Computed values

According to PBEsol, Au2Ag3In2 (C2/m) has a formation enthalpy of -0.09 eV per atom.
At the r2SCAN+rVV10 level, an atomically thin sheet of monoclinic ordered In0.875Ga0.125Se0.625S0.375 (No. 6) (thickness 1 layer) (remark: doubtful) shows an electron affinity χ of 4.20 eV.
At the r2SCAN level, substitutional bromine on the oxygen site (Br_O) in spinel dimagnesium silicate (1/32 substitution) shows a total spin moment m_s of the cell of 1 Bohr magnetons and a maximum local spin moment of 0.122 Bohr magnetons.
According to PET-MAD-S 1.6 (machine-learned potential), substitutional lead on the germanium site (Pb_Ge) (site 2 of 3) in tetragonal Y2CuNi3Ge4 (No. 115) (1/12 substitution) has an energy of substitution of 1.69 eV.
At the PBEsol level, the (11-20) face of rhombohedral MgPb3S4 (No. 166) (thickness t = 10.1 Å) shows a surface energy per unit area of 0.52 J/m².
At the PBEsol level, the (100) surface of TiTa2Nb2 (C2/m) (13.4 Å film) shows a theoretical band gap E_g of 0.00 eV.
At the PET-OMat-S (machine-learned potential) level, the (100) face of tetragonal ordered In0.5Ga0.25Al0.25Te (No. 121) (thickness t = 4.1 Å) shows a surface energy per unit area of 0.15 J/m².
According to LDA, the (110) surface of TaRh2Al (P4/mmm) (8.1 Å film) has a density of electronic states g(E) within roughly 0.2 eV on either side of the Fermi level of 0.770 states/eV per atom.